Calculated properties

| crystal | symmetry | case | method | remark | result |
|---|---|---|---|---|---|
| In3AgTi12 | P4/mmm | neutral missing Ti atom (v_{Ti}) (site 1 of 5), 32-atom cell | DFT-PBEsol | - | density of states N(E) averaged over approximately EF ± 0.4 eV 1.325 states/eV per atom |
| InCuPd2 | P4/mmm | - | hybrid DFT (HSE06) | - | density of states N(E) averaged over approximately EF ± 0.4 eV 0.199 states/eV per atom |
| Hf3Ni2Ge3 | Cmcm | Zr substituting for Hf (9-fold site), 16.7% Zr | optB86b-vdW | - | density of states N(E) averaged over approximately EF ± 0.4 eV 0.544 states/eV per atom |
| In2Pt3 | P63/mmc | - | r²SCAN+rVV10 | - | density of states N(E) averaged over approximately EF ± 0.4 eV 0.216 states/eV per atom |
| Ta2Se | P4/nmm | Ge substituting for Ta (13-fold site), 6.25% Ge | r²SCAN+D3(BJ) | - | density of states N(E) averaged over approximately EF ± 0.4 eV 0.459 states/eV per atom |
| Ni3PtGe2 | P4mm | Pb on the Ge site (Pb_{Ge}) (next to 5 Ni and 4 Pt), 1 in 8 | DFT-PBEsol | - | density of states N(E) averaged over approximately EF ± 0.4 eV 0.335 states/eV per atom |
| In7Zn | Fm-3m | Mg on the Zn site (Mg_{Zn}), 1 in 4 | DFT (r2SCAN) | doubtful | density of states N(E) averaged over approximately EF ± 0.4 eV 0.508 states/eV per atom |
| D0c AlPt3 | - | W on the Pt site (W_{Pt}) (site 1 of 2), 16.7% W | DFT (r2SCAN) | - | density of states N(E) averaged over approximately EF ± 0.4 eV 0.792 states/eV per atom |
| In6Rh4La | I-42m | - | DFT-PBEsol | - | density of states N(E) averaged over approximately EF ± 0.4 eV 0.573 states/eV per atom; Hill-averaged shear modulus GH 33.14 GPa; Young's modulus (Voigt–Reuss–Hill average) 90.19 GPa; elastic constant C11 157.5 GPa; elastic constant C12 81.39 GPa; elastic constant C13 78.41 GPa |
| AlZn2Ag9 | P4/mmm | - | optB88-vdW | - | density of states N(E) averaged over approximately EF ± 0.4 eV 0.288 states/eV per atom |
| Mo5Nb6Ge | C2/m | W on the Mo site (W_{Mo}) (site 3 of 3), 1 in 10 | DFT (r2SCAN) | - | density of states N(E) averaged over approximately EF ± 0.4 eV 0.588 states/eV per atom |
| Cr2W2CN3 | P-6m2 | neutral native C interstitial (C_{i}), 32-atom cell | LAK | - | density of states N(E) averaged over approximately EF ± 0.4 eV 0.544 states/eV per atom |